Computed values

Nb$_{3}$ZrC$_{3}$(11$\bar{2}$0) (R3m, no. 160), 7.9 Å film by r²SCAN → density of states N(E) averaged over approximately E$_{F}$ ± 0.2 eV 0.642 states/eV per atom
InAg$_{2}$BaSe$_{4}$(1 0 0) (I$\bar{4}$2m, no. 121), 10.8 Å film by LDA → density of states N(E) averaged over approximately E$_{F}$ ± 0.2 eV 0.535 states/eV per atom
Al$_{2}$CuSe$_{4}$(1 0 1) (I$\bar{4}$2m, no. 121), 9.5 Å film by SOGGA → density of states N(E) averaged over approximately E$_{F}$ ± 0.2 eV 0.643 states/eV per atom
Cu$_{2}$Te (cuprous telluride) (Cmcm, no. 63), atomically thin sheet, 1 layer by LDA → density of states N(E) averaged over approximately E$_{F}$ ± 0.2 eV 0.498 states/eV per atom
Ag$_{3}$Au$_{2}$Mg$_{2}$ (C2/m, no. 12) by OFR2 → density of states N(E) averaged over approximately E$_{F}$ ± 0.2 eV 0.266 states/eV per atom
Sb$_{3}$Te$_{2}$Se$_{2}$(0 0 1) (C2/m, no. 12), 14.3 Å film by HSE → density of states N(E) averaged over approximately E$_{F}$ ± 0.2 eV 0.248 states/eV per atom
Pd$_{2}$Pt$_{3}$Fe$_{5}$ (P4/mmm, no. 123) by HSE → density of states N(E) averaged over approximately E$_{F}$ ± 0.2 eV 0.406 states/eV per atom, spin polarisation near the Fermi level -50.37 %, largest atomic spin magnetic moment 3.438 μ_B
In2AlSb3 (Pmmn), (100) surface, 7.5 Å film by LDA → density of states N(E) averaged over approximately E$_{F}$ ± 0.2 eV 0.448 states/eV per atom